DFT results

When Mo/Si-terminated A15 Mo3Si(100) with 8.4 O atoms per nm², deposited at random and annealed (mean of 2 samples, 95 Å² surface cell) is calculated with r²SCAN, the mean Mo-O bond length between added atoms and substrate is 2.08 Å and the mean Si-O bond length between added atoms and substrate is 1.68 Å.
When GaN (P63mc) at a doping level of 1.2×10²¹ cm⁻³ (2.78% substitution of Ga by Be) (periodic array of neutral dopants, at the undoped r2SCAN lattice, no spin-orbit coupling) is calculated with HSE06 on r2SCAN geometries (remark: not checked against measurements), the energy difference between the valence band edge and the Fermi level (Ev − EF) is 0.172 eV and the Fermi level position below the conduction band minimum is 3.303 eV.
When an O atom (bonded to 4 In; 3.82 Å from the defect) at interstitial H (charge -1; as a hydroxyl; nearest metals Zn at 2.4 Å, Ga at 2.5 Å, In at 2.5 Å, In at 2.8 Å and Ga at 3.2 Å) in low-density non-crystalline InGaZnO4 (mass density 5.53 g/cm³) is calculated with HSE06 on r2SCAN geometries (remark: such values missed their lab check; a learned potential made the glass; metals trap two of the electrons, and in HSE06 such forms are almost never as stable as charge +1; includes a lasting rearrangement of the glass), the oxygen-17 quadrupolar coupling C_Q is -3.76 MHz.
We ran binary-encounter-Bethe (BEB) theory on Hartree-Fock orbitals with an ωB97M-V threshold on gaseous SnCl3(StBu) (name: (tert-butanethiolato)trichlorotin) (remark: not checked against measurements) and found that its total electron-impact ionization cross section at 70 eV is 25.3 Å², its total electron-impact ionization cross section at 100 eV is 24.4 Å², its total electron-impact ionization cross section at 200 eV is 19.0 Å², its total electron-impact ionization cross section at 500 eV is 10.9 Å² and its total electron-impact ionization cross section at 1000 eV is 6.55 Å².
We ran HSE06 on Ga-site Bi in free-standing GaS single layer (remark: not checked against measurements) and found that its E_form of the neutral defect relative to elemental solid Bi and solid Ga is 2.71 eV.
When the reaction MoCl5 → MoCl4* + Cl* at a full inhibitor layer of butylphosphonic acid (bound by BuPO3H2 + OH* → PC4H10O3* + H2O; 4.5 per nm²), less one molecule per cell, on hydroxylated m-ZrO2(-111) with 4.5 × 10¹⁴ bridging OH/cm² (1.33 nm² cell, gas at 10 Pa) is calculated with transition-state theory on HSE06-D3(BJ)//r2SCAN+rVV10 (remark: not checked against measurements; a product has no bond to the surface, and might desorb; a surface atom is drawn up, over an unknown barrier; an unconfirmed saddle; the reference layer relaxed to a lower form; with estimated vibrations), the log₁₀ of the net reaction rate per surface site (s⁻¹) at 250 °C, side reactions ignored is -6.6, the log₁₀ of the net reaction rate per surface site (s⁻¹) at 400 °C, side reactions ignored is -5.2 and the log₁₀ of the net reaction rate per surface site (s⁻¹) at 550 °C, side reactions ignored is -4.3.
When an antiparallel bilayer of WS2 on MoS2 in AbA CbC stacking (sites lettered from the bottom, anions in capitals, strained to a common lattice, doped by two symmetric gates, carriers at 300 K, atoms held fixed, steps are vacuum above minus below, each extrapolated to the plane midway between the outermost atoms) is calculated with r2SCAN+rVV10 (remark: this method missed its lab check), the potential step ΔV at 3×10¹³ cm⁻² hole doping is 91.0 mV, the potential step ΔV at 1×10¹³ cm⁻² hole doping is 54.3 mV, the potential step ΔV at 0.3×10¹³ cm⁻² hole doping is 37.6 mV, the potential jump at n = p = 0 is 29.7 mV, the potential step at an n-type carrier density of 0.3×10¹³ cm⁻² is 62.0 mV and the potential step at an n-type carrier density of 1×10¹³ cm⁻² is 137.3 mV.
When the reaction Ge (adatom) + Si (top layer) → Ge (top layer) + Si (adatom) (an adatom's exchange into the top layer) on clean (2×1)-reconstructed Si0.75Ge0.25(001) under −1.0% epitaxial strain, matched to Si (2.36 nm² cell) is calculated with HSE06-D3(BJ)//r2SCAN+rVV10 (remark: not checked against measurements; one random arrangement of the alloy), the energy change of the reaction is 0.27 eV.
We ran RPBE//rev-vdW-DF2 on the reaction SiH* → H* + Si* on Si-terminated C49-TiSi2(021) (axes a < c < b) (remark: not checked against measurements) and found that its surface reaction energy ΔE, each adsorbate in its own cell is 0.08 eV.
We ran DD-PBE0 on HSE06 geometries on Al on Si's site next to interstitial Cr in diamond cubic Si [Fd-3m] (charge +1, spin 2, about Cs symmetry, nucleus: Si with 3 Si at 2.35 to 2.37 Å, 1 Al at 2.55 Å and 1 Cr at 2.65 Å, 2.65 Å from the atom with the most spin, mean of 2 alike) (remark: the isotropic part lacks core polarization) and found that its ²⁹Si Fermi contact term is 5.84 MHz and its ²⁹Si anisotropic HFCC A_aniso (A∥ = A_iso + 2A_aniso) is 2.16 MHz.
We ran collision-limit rate theory on ωB97M-V//ωB97X-D3(BJ) on the metathesis reaction Hf(CH3O)4 + Al(CH3)3 → Hf(CH3O)3(CH3) + Al(CH3O)(CH3)2 in the gas phase (remark: not checked against measurements; no saddle was found, and the real rate may be far lower; one step's saddle wasn't found in DFT; the pair may be trapped as a complex) and found that its log10 of an upper limit on the rate constant (cm³ molecule⁻¹ s⁻¹) at 100 °C in the high-pressure limit is -11.9, its log10 of an upper limit on the rate constant (cm³ molecule⁻¹ s⁻¹) at 200 °C in the high-pressure limit is -11.0, its log10 of an upper limit on the rate constant (cm³ molecule⁻¹ s⁻¹) at 300 °C in the high-pressure limit is -10.5 and its log10 of an upper limit on the rate constant (cm³ molecule⁻¹ s⁻¹) at 400 °C in the high-pressure limit is -10.1.
We ran ωB97M-V/C-PCM//B3LYP-D4 on the aqueous cleavage of the Ga-As bond of Ga(OH)2(H2O)-AsH2 (a cluster model of GaAs) by acid hydrolysis with H3O⁺ (no further explicit waters, etchant at 1 mol/L, hydrolysis) (remark: this method missed its lab check; the metal has fewer neighbors than in many solids, so may react far more easily than its film; the metal may hold too few waters; with so few waters the separated reactants lie too high, so the etchant seems too reactive; ωB97M-V's barriers on metals are below measured ones) and found that its largest free energy barrier at 25 °C measured from the reactants or any preceding minimum is 91.3 kJ mol⁻¹ and its common logarithm of the transition-state theory (TST) rate per bond per second in 1 molar etchant at 25 °C is -3.2.
We ran r2SCAN+rVV10//rev-vdW-DF2 on the reaction Mo(CH2CHCH2)Cp(CO)2(g) + 4 HCHO(g) → Mo(s) + 4 C2H2(g) + 6 CO(g) + 5 H2(g) (remark: this method missed its lab check, putting depositions too far uphill) and found that its reaction energy without zero-point or thermal corrections is 13.52 eV, its ΔG_rxn (200 °C, each gas at 1 bar) is 5.31 eV, its ΔG_rxn (300 °C, each gas at 1 bar) is 3.88 eV and its ΔG_rxn (400 °C, each gas at 1 bar) is 2.45 eV.
When the decomposition of the SiCl adsorbate to Cl and Si adatoms on rhodium (111) is calculated with optB88-vdW//rev-vdW-DF2 (remark: not checked against measurements), the surface reaction energy ΔE, each adsorbate in its own cell is 0.11 eV.
When an Al_i center in InAs is calculated with r2SCAN+rVV10 (remark: this charge state isn't settled), the Bader charge of the Al atom in charge state +3 is 2.00 e.
When polar orthorhombic (Pca21) HfO2 with Al on 6.25% of the cation sites and F on 3.12% of the anion sites (stress-free, one quasi-random Hf30Al2O62F2 cell, single domain, axis 1 the long one and 3 along the polarization as counted from fluorite) is calculated with r2SCAN+rVV10 (remark: not checked against measurements), the stiffness coefficient C11 is 351 GPa, the stiffness coefficient C22 is 397 GPa, the stiffness coefficient C33 is 402 GPa, the stiffness coefficient C23 is 135 GPa, the stiffness coefficient C13 is 98 GPa and the stiffness coefficient C12 is 133 GPa.
When gaseous ScI (name: scandium monoiodide) is calculated with ωB97M-V//ωB97X-D3(BJ) (remark: not checked against measurements; probably a little low, as the bonds to iodine come out too short), the E(neutral) − E(anion) at the anion's equilibrium geometry is 1.36 eV.
When CH3NCH on Cu(111) is calculated with rev-vdW-DF2, the d(C_ads–Cu_surf), shortest is 1.98 Å, the d(N_ads–Cu_surf), shortest is 1.98 Å, the longest carbon-hydrogen bond length in the adsorbate is 1.11 Å and the longest carbon-nitrogen bond length in the adsorbate is 1.45 Å.
We ran r²SCAN on W on the Si site at the coincidence interface between tetragonal WSi2(110) and N-terminated TiN(111) (substituting for Si 1.3 Å from the interface plane, one antisite atom per 0.71 nm², matched at 4:9 surface cells, rotated by 0.2°, TiN strained by 1.2% and 0.4%) (remark: not checked against measurements; an idealized interface, with no sites tried inside the TiN) and found that its segregation energy relative to a substitutional site in bulk WSi2 (negative = favorable segregation) is -3.27 eV.
We ran r2SCAN+rVV10 on (cyclopentadienyl)tris(dimethylamido)hafnium adsorbed on a full inhibitor layer of acetylacetone (enol) (bound by Hacac → C5H7O2* + ½ H2; 2.5 per nm²) on clean Ru(0001) (1.57 nm² cell) (remark: not checked against measurements) and found that its adsorption energy for molecular (undissociated) adsorption, negative if favorable is -1.03 eV.
When a Si_i center in zinc blende SiGe [F-43m, #216] (an ordered alloy, net spin 0 μB at charge +2 and 1 μB at charge +1) is calculated with HISS (remark: it has rearranged away from the named sites; one charge is never the lowest (negative U)), the offset ΔQ of the potential energy curve minima for charge states +2 and +1 is 7.79 amu^½ Å and the peak atomic displacement for the +2/+1 charge-state pair is 0.70 Å.
We ran one-shot HSE06 on r2SCAN+rVV10 orbitals and geometries on a free-standing (010) film of 6 cation layers cut from polar orthorhombic (Pca21) HfO2 (polar axis c, with 1 HCl taken up on each face per 26 Å² cell) (remark: not checked against measurements; sensitive to the arrangement of H; the k-mesh can miss a band edge) and found that its electron affinity E_vac − EC (bulk EC, avg. of both faces) is 3.01 eV.
When dicarbonyl(cyclopentadienyl)(ethyl)ruthenium adsorbed on a full inhibitor layer of acetic acid (bound by AcOH + NH2* → C2H3O2* + NH3; 4.3 per nm²), less one molecule per cell, on amorphous Si3N4 surface with 4.3 NH2 nm⁻² and 4.3 NH nm⁻² (1.16 nm² cell) is calculated with transition-state theory on HSE06-D3(BJ)//r2SCAN+rVV10 (remark: not checked against measurements; one patch of a glass that a learned potential made; the slab has a lower form; with estimated vibrations), the Arrhenius Ea for molecular desorption at 250 °C is 0.74 eV, the log10(k_des/s⁻¹) for molecular desorption at 150 °C is 9.1, the log10(k_des/s⁻¹) for molecular desorption at 250 °C is 10.8 and the log10(k_des/s⁻¹) for molecular desorption at 350 °C is 11.9.
When Pb on Ga's site in alpha-Ga2O3 [R-3c] is calculated with r2SCAN with HSE06 band edges (remark: spin-orbit coupling matters here, and is left out; a charge may not be stable; the host's gap may be too narrow; this method missed its lab check), the (+/0) charge transition level above the VBM is 3.58 eV, the donor ionization energy (+/0) is 1.06 eV, the acceptor ionization energy (0/-) is 3.63 eV and the (0/-) charge transition level below the CBM is 1.01 eV.
When the gas-phase reaction Se(NMe2) → Se + NMe2 is calculated with PBE0-D3(BJ) (remark: not checked against measurements), the reaction enthalpy for bond cleavage at 298 K is 245.2 kJ mol⁻¹ and the ΔrS(298 K, 1 bar) is 129 J/(mol K).
When cyclo[C(CH2CH3)(SiCl)CHCHCHCH] adsorbate on the Si-terminated IrSi(011) facet (axes b < a < c) is calculated with optB88-vdW//rev-vdW-DF2 (remark: the same calculation in rev-vdW-DF2 missed its lab check), the formation energy referenced to gas-phase CH4, SiH4, HCl and H2 is 3.89 eV.
When the reaction SiCl3N(C(CH3)(NCH(CH3)2))(CH(CH3)2)* → SiCl2N(C(CH3)(NCH(CH3)2))(CH(CH3)2)* + Cl* on Ni/Si-terminated NiSi(111) is calculated with RPBE//rev-vdW-DF2 (remark: a lower, chelated state may have been missed; the reactant is unbound in this method, so this means little), the reaction barrier measured from the adsorbed reactant is 0.95 eV.
When the formation of the SO⁺/F⁻ ion pair in electron collisions with free SOF molecules is calculated with PBE0-D3(BJ)//ωB97X-D3(BJ) (remark: not checked against measurements), the thermodynamic threshold energy at 0 K is 10.93 eV.
When ZnO (P63mc) with Be on 2.78% of the Zn sites (1.2×10²¹ cm⁻³) (periodic array of neutral dopants, at the undoped r2SCAN lattice, site symmetry 3m) is calculated with r²SCAN (remark: not checked against measurements), the average bond length around Be is 1.715 Å, the shortest Be nearest-neighbor distance is 1.695 Å, the longest first-neighbour distance around the beryllium atom is 1.721 Å, the displacement of the Be atom from its ideal lattice site is 0.02 Å and the mean NN distance dNN of the replaced atom (undoped host) is 1.973 Å.
When a surface Si atom (bonded to 2 O and C, and to C of the adsorbate; 1.8 Å below the adsorbate-free surface's top heavy atom) beside reacted GaMe3 (split into C2H6Ga (on O) and CH3 (on Si)) on am-SiO2 with a surface concentration of 4.1 Si-CH3 moieties per nm² (coverage 0.69 per nm²) is calculated with r2SCAN on r2SCAN+rVV10 geometries (remark: one small patch, and a learned potential made the glass; other products may be lower), the ground-state q_Bader(Si) is 3.02 e and the Bader charge on core-ionised Si, counting the hole's positive charge is 2.61 e.
When gaseous GaMe2(iPr) (name: isopropyldimethylgallium) is calculated with ωB97X-D3(BJ), the zero point energy (ZPE) is 4.479 eV.
When the reaction Si-H + H2O → Si-OH + H2 of one molecule with one Si-H bond in amorphous SiN:H containing 20 at.% hydrogen (modeled as Si44N62H26) (at one 1.48 Å bond picked as typical, with the attacked Si bonded to H at 1.48, N at 1.74, N at 1.75 and N at 1.78 Å, and the leaving H to 1 Si) is calculated with r2SCAN on r2SCAN+rVV10 geometries (remark: the same calculation in r2SCAN+rVV10 missed its lab check on reaction energies; the glass is a bond-switching model), the reaction energy ΔE (from the isolated molecule and bare glass, byproduct released as gas, negative if favorable) is -1.06 eV.